Formula	Symmetry	Functional	Remark	Result
rhombohedral Cu₃Mo₄O₁₂	R3̄	HSE06	-	calculated minimum direct band gap 0.33 eV
CaAgAlF6	P-31c	HSE06	-	calculated minimum direct band gap 5.14 eV; calculated energy gap including spin-orbit interaction 5.04 eV
orthorhombic AgScGeS₃	Pnma	HSE06	-	calculated minimum direct band gap 1.79 eV; calculated energy gap including spin-orbit interaction 1.69 eV
monoclinic YScTe₃	P2₁/m	HSE06	-	calculated minimum direct band gap 1.04 eV; calculated energy gap including spin-orbit interaction 0.79 eV; calculated lowest direct energy gap with spin–orbit effects 0.79 eV
triclinic C₂₀H₂₀N₆NiO₁₀	P1̄	HSE06	-	calculated minimum direct band gap 2.48 eV
monoclinic Y₂MgPtO₆	P2₁/c	r²SCAN	-	calculated minimum direct band gap 2.65 eV; calculated energy gap including spin-orbit interaction 2.56 eV
cubic Na₆MnI₂Br₆	Fm3̄m	HSE06	-	calculated minimum direct band gap 4.78 eV; calculated energy gap including spin-orbit interaction 4.76 eV
AuVS2	R-3m	HSE06	-	calculated minimum direct band gap 0.90 eV
monoclinic C₁₂H₁₂CuN₂O₆S	C2/c	HSE06	-	calculated minimum direct band gap 3.72 eV
Rb3Y2SbTe6	C2/m	HSE06	-	calculated minimum direct band gap 2.58 eV; calculated energy gap including spin-orbit interaction 2.33 eV; calculated lowest direct energy gap with spin–orbit effects 2.38 eV
monoclinic K₃NpBr₆	P2₁/c	r2SCAN+rVV10	-	calculated minimum direct band gap 1.93 eV; calculated energy gap including spin-orbit interaction 1.76 eV
Rb2CuI2Cl2	Cmce	HSE06	-	calculated minimum direct band gap 1.95 eV; calculated energy gap including spin-orbit interaction 1.90 eV
monoclinic Na₃Ce₂AgSe₆	C2/m	HSE06	-	calculated minimum direct band gap 1.58 eV; calculated energy gap including spin-orbit interaction 1.43 eV
monoclinic BiInGa₂S₆	C2/c	HSE06	-	calculated minimum direct band gap 2.52 eV; calculated energy gap including spin-orbit interaction 2.06 eV; calculated lowest direct energy gap with spin–orbit effects 2.25 eV
trigonal GdHoCu₂O₄	P3̄m1	HSE06	4f levels left out	calculated minimum direct band gap 4.03 eV
Hg2(HF2)F3	Cmcm	HSE06	-	calculated minimum direct band gap 3.50 eV; calculated energy gap including spin-orbit interaction 2.72 eV; calculated lowest direct energy gap with spin–orbit effects 3.39 eV
trigonal LiMnGaF₆	P3̄1c	r2SCAN+U	-	calculated minimum direct band gap 4.44 eV
monoclinic RbMnH₄	C2/m	HSE06	-	calculated minimum direct band gap 1.52 eV
monoclinic Ga₂SeS₂	Cc	HSE06	-	calculated minimum direct band gap 2.72 eV; calculated energy gap including spin-orbit interaction 2.71 eV
PbPuO4	Pbcm	HSE06	-	calculated minimum direct band gap 2.02 eV
La2Ta3O8S2	Pnnm	HSE06	-	calculated minimum direct band gap 1.84 eV; calculated energy gap including spin-orbit interaction 1.81 eV; calculated lowest direct energy gap with spin–orbit effects 1.83 eV
LiNH2SO3	Pca21	HSE06	-	calculated minimum direct band gap 7.50 eV; calculated energy gap including spin-orbit interaction 7.46 eV
orthorhombic RbLi₂Br₃	Immm	HSE06	-	calculated minimum direct band gap 5.51 eV; calculated energy gap including spin-orbit interaction 5.44 eV
monoclinic KThF₅	C2/c	r²SCAN	-	calculated minimum direct band gap 7.43 eV; calculated energy gap including spin-orbit interaction 7.23 eV